{"compound": "hafnium oxide (Hf2O)", "space_group": "P42/mnm", "method": "r2SCAN meta-GGA", "cell length c [Å]": 3.255, "ρ_calc [g/cm3]": 13.39, "average nearest-neighbour interatomic distance [Å]": 2.172, "average distance from Hf to its 3 nearest neighbors [Å]": 2.244}
{"compound": "Ti4TaGe3", "space_group": "I4/mcm", "system": "neutral Ti vacancy, 32-atom cell", "method": "r2SCAN meta-GGA", "avg. 1NN radial relaxation around the defect (+ outward, − inward) [Å]": -0.004, "largest host-atom relaxation distance [Å]": 0.116}
{"compound": "Pb8S5Se3", "space_group": "Pm", "system": "neutral Se vacancy (site 3 of 3), 32-atom cell", "method": "r2SCAN meta-GGA", "total spin moment per cell [Bohr magnetons]": 0.000, "largest local spin magnetic moment μ_spin [Bohr magnetons]": 0.000}
{"compound": "thallium zinc tin sulfide (Tl2ZnSnS4)", "space_group": "C2", "method": "r2SCAN meta-GGA", "direction-averaged hole mass mh (harmonic mean) [mₑ]": 0.680}
{"compound": "HfZrMo", "space_group": "I4mm", "system": "(100) surface, 6.7 Å film", "method": "r2SCAN meta-GGA", "average DOS within approximately ±0.2 eV of the Fermi level [states/eV per atom]": 1.368}
{"compound": "intermetallic Sc14Hf14Ir19Pd2", "space_group": "P1", "system": "widely separated impurity pair", "method": "HSE06 hybrid DFT", "average DOS within approximately ±0.4 eV of the Fermi level [states/eV per atom]": 0.256}
{"compound": "L12 Pt3In", "space_group": "Pm-3m", "system": "Au substituting for In, 1 in 8", "method": "DFT-LDA", "average DOS within approximately ±0.4 eV of the Fermi level [states/eV per atom]": 0.793}
{"compound": "intermetallic Mn2FeCo7", "space_group": "P1", "method": "MEAM (force field)", "volume [Å3/atom]": 11}
{"compound": "intermetallic TaFeRhZn(110) surface", "space_group": "F-43m", "system": "film thickness 6.4 Å", "method": "r2SCAN meta-GGA", "E_vac − EF [eV]": 4.8}
{"compound": "strontium scandium oxide (Sr2Sc2O5)", "space_group": "C2/m", "system": "(001)-oriented surface, film thickness 11.1 Å", "method": "HSE06 hybrid DFT", "calculated direct gap Eg,dir [eV]": 4.634}
{"compound": "intermetallic Y3Cu2Zn4", "space_group": "C2/m", "method": "r²SCAN+SOC", "average DOS within approximately ±0.2 eV of the Fermi level [states/eV per atom]": 0.750}
{"compound": "Mg2Pb5S5Se2", "space_group": "Cm", "system": "Cl substituting for S (site 5 of 5), 1 in 15", "method": "r2SCAN meta-GGA", "ΔE_sub [eV]": -0.3}
{"compound": "intermetallic AgCu(001) surface", "space_group": "P21/m", "system": "film thickness 17.9 Å", "method": "DFT (PBEsol)", "average DOS within approximately ±0.2 eV of the Fermi level [states/eV per atom]": 0.279}
{"compound": "titanium gallium carbide (Ti3GaC)", "space_group": "C2/m", "system": "Ta_Ti center (next to 1 C), substituted fraction x = 1/18", "method": "MS1", "average DOS within approximately ±0.4 eV of the Fermi level [states/eV per atom]": 0.669}
{"compound": "copper arsenide (Cu4As)", "space_group": "I4/m", "system": "(100)-oriented surface, film thickness 8.7 Å", "method": "r2SCAN meta-GGA", "average DOS within approximately ±0.2 eV of the Fermi level [states/eV per atom]": 0.345}
{"compound": "zirconium monogermanide (ZrGe)", "space_group": "Cmcm", "system": "V_Zr^× center, 24-site supercell, μ_Zr at the Zr-rich limit", "method": "HSE06 hybrid DFT", "remark": "doubtful: it includes the strain energy of another functional's geometry", "formation energy E_f [eV]": 2.9}
{"compound": "Nb2Cr", "space_group": "I4/mmm", "system": "neutral Nb-on-Cr antisite, 27-atom cell", "method": "HSE06 hybrid DFT", "average DOS within approximately ±0.4 eV of the Fermi level [states/eV per atom]": 0.827}
{"compound": "cesium potassium cobalt oxide (CsK2CoO2)", "space_group": "I4/mmm", "method": "PBEsol+U", "largest local spin magnetic moment μ_spin [Bohr magnetons]": 1.845}
{"compound": "orthorhombic YFO", "method": "r2SCAN meta-GGA", "remark": "doubtful", "ΔHf [eV per atom]": -2.8}
{"compound": "intermetallic PtCo2Cu3", "space_group": "Pm", "method": "DFT (PBEsol)", "average DOS within approximately ±0.4 eV of the Fermi level [states/eV per atom]": 0.975, "spin polarization ratio near the Fermi energy [%]": -58.40, "largest local spin magnetic moment μ_spin [Bohr magnetons]": 1.560}
{"compound": "intermetallic V2WMo2(0001) surface", "space_group": "R-3m", "system": "film thickness 4.4 Å", "method": "MS-B86bl", "remark": "doubtful: it includes the strain energy of another functional's geometry", "surface formation energy [J m-2]": 3.2}
{"compound": "Hf3ZrSe6Te2", "space_group": "Cm", "method": "r²SCAN+D3(BJ)", "avg. interlayer spacing [Å]": 6.409}
{"compound": "tungsten aluminum nitride (WAlN2)", "space_group": "P3m1", "system": "(11-20)-oriented surface, film thickness 4.5 Å", "method": "optB88-vdW", "ionisation energy [eV]": 3.9}
{"compound": "NaMgSO4F", "space_group": "C2/c", "system": "V_F^× center, 32-atom simulation cell", "method": "r2SCAN meta-GGA", "largest host-atom relaxation distance [Å]": 0.084}